When cleavage along a (111) plane doped with Se at Si sites in CoSi2 (Fm-3m, cubic) (fluorite-type structure, 2.05 Se per nm² or 1 per 4 primitive cells of the plane, neutral cell, cut between atomic planes 1.53 Å apart, with Si outermost on both sides) is calculated with DFT (r2SCAN) (remark: not checked against measurements), the change in relaxed ideal work of fracture per Se atom (energy at the new surface minus that in the bulk, negative if embrittling) is -2.36 eV, the relative change in relaxed work of separation with respect to the pure crystal is -23.0 % and the energy per unit cross-sectional area to cleave into two relaxed surfaces is 2.58 J m-2.